| crystal | method | smallest bond length between Si of the adsorbate and Ti of the surface [Å] | smallest bond length between Cl of the adsorbate and Ti of the surface [Å] | smallest bond length between I of the adsorbate and Ti of the surface [Å] | longest chlorine-silicon bond length in the adsorbate [Å] | length of the Si–I bond in the adsorbed state [Å] |
|---|---|---|---|---|---|---|
| SiCl<sub>2</sub>I(ads) on the mixed Si–Ti termination of C54-TiSi<sub>2</sub>(131) (unit cell edges a < b < c) | rev-vdW-DF2 | 2.53 | 2.40 | 2.82 | 2.38 | 2.79 |